First-principles data

RuB4 [Pmmn] by r2SCAN meta-GGA -> interband ε2 (0.5 eV) 5.9, interband ε2 (0.75 eV) 3.1, interband ε2 (1 eV) 2.5, interband ε2 (1.25 eV) 3.2, interband ε2 (1.5 eV) 3.5, interband ε2 (2 eV) 8.0